Calculated properties

Formula & Symmetry & Case & Functional & Remark & Result \\
\hline
BaSi$_6$N$_8$ & Imm2 & silicon vacancy (VSi), site 4d at 0 0.37 0.48 & HSE06 & - & transition level above valence band (+4/+2) 0.43 eV; transition level below conduction band (+4/+2) 4.08 eV; transition level above valence band (+2/+1) 0.78 eV; transition level below conduction band (+2/+1) 3.73 eV; transition level above valence band (-1/-2) 1.78 eV; transition level below conduction band (-1/-2) 2.73 eV \\
Ca3SeS2 & P-3m1 & F on Se's site & HSE06 & - & transition level above valence band (+1/0) 3.06 eV; transition level below conduction band (+1/0) 0.05 eV \\
HgAg$_2$GeS$_4$ & I-42m & mercury vacancy (VHg) & HSE06 & further charges may be stable & transition level above valence band (+2/0) 0.24 eV; transition level below conduction band (+2/0) 0.98 eV; transition level above valence band (0/-2) 0.51 eV; transition level below conduction band (0/-2) 0.71 eV \\
SnSiSe$_3$ & P2$_1$/c & tin-on-selenium antisite (SnSe), site 4e at 0.51 0.72 0.81 & r2SCAN+rVV10 with HSE06 band edges & - & transition level above valence band (+1/0) 0.33 eV; transition level below conduction band (+1/0) 1.88 eV; transition level above valence band (0/-1) 1.10 eV; transition level below conduction band (0/-1) 1.11 eV; transition level above valence band (-1/-2) 1.14 eV; transition level below conduction band (-1/-2) 1.07 eV \\
Ba$_5$P$_2$O$_2$ & Ima2 & phosphorus vacancy (VP) & r2SCAN+rVV10 with HSE06 band edges & further charges may be stable & transition level above valence band (+2/+1) 0.95 eV; transition level below conduction band (+2/+1) 0.91 eV; transition level above valence band (+1/0) 1.52 eV; transition level below conduction band (+1/0) 0.34 eV \\
AlSnSbO6 & P-31c & Mg on Al's site & DD-RSH-CAM & further charges may be stable & transition level above valence band (0/-1) 2.03 eV; transition level below conduction band (0/-1) 2.95 eV \\
LaGeBO5 & P31 & interstitial H & HSE06 & further charges may be stable & transition level above valence band (+1/-1) 3.70 eV; transition level below conduction band (+1/-1) 2.39 eV \\
rutile titanium(IV) oxide & P4$_2$/mnm & silicon interstitial (Si$_{\mathrm{i}}$) & HSE06 & - & transition level above valence band (+4/+3) 3.34 eV; transition level below conduction band (+4/+3) 0.06 eV \\